Calculated properties

Q: What does r2SCAN meta-GGA give for BAs (F-43m) with C on 1.56% of the As sites (5.7×10²⁰ cm⁻³) (periodic array of neutral dopants, at the undoped r2SCAN lattice, no spin-orbit coupling) (remark: not checked against measurements)?
A: The hole–dopant coupling strength (RMS matrix element × cell volume, Δk = 0.57 Å⁻¹, 0.35 eV from the VBM) is 15 eV Å³.

Q: What does TASK on r2SCAN geometries give for cubic BN (F-43m) with Ge on 1.56% of the N sites (1.3×10²¹ cm⁻³) (periodic array of neutral dopants, at the undoped r2SCAN lattice, site symmetry 3m, no spin-orbit coupling) (remark: not checked against measurements; another form is close in energy, and other methods may prefer it)?
A: The hole–dopant coupling strength (RMS matrix element × cell volume, Δk = 0.75 Å⁻¹, 0.30 eV from the VBM) is 16 eV Å³.

Task: estimate the r2SCAN meta-GGA result for heavily doped GaSb (F-43m) with 1.56% substitution of Ga by Be ([Be] = 2.7×10²⁰ cm⁻³) (periodic array of neutral dopants, at the undoped r2SCAN+rVV10 lattice, no spin-orbit coupling) (remark: not checked against measurements).
Answer: hole–dopant coupling strength (RMS matrix element × cell volume, Δk = 0.45 Å⁻¹, 0.22 eV from the VBM) 25 eV Å³

Task: estimate the TASK on r2SCAN+rVV10 geometries result for HfS2 (P-3m1) with N on 2.08% of the S sites (6.2×10²⁰ cm⁻³) (bulk layered crystal, periodic array of neutral dopants, at the undoped r2SCAN+rVV10 lattice, no spin-orbit coupling) (remark: not checked against measurements).
Answer: hole–dopant coupling strength (RMS matrix element × cell volume, Δk = 0.58 Å⁻¹, 0.04 eV from the VBM) 26 eV Å³